Formula & Case & Functional & Remark & Quadrupole coupling C_Q of ¹⁷O [MHz] & Field-gradient asymmetry η \\
\hline
a-In–Ga–Zn–O with cation ratio In:Ga:Zn = 1:3:2 & O atom (bonded to 1 In, 1 Ga and 1 Zn; 3.00 Å from the defect) at an O vacancy holding one H (charge +1; as H on metal; the missing O was bonded to 2 Ga and 1 Zn; nearest metals Ga at 2.0 Å, Ga at 2.0 Å, Zn at 2.9 Å, Ga at 3.2 Å and Ga at 3.3 Å) & r2SCAN meta-GGA & such values missed their lab check; a learned potential made the glass & 5.02 & 0.67 \\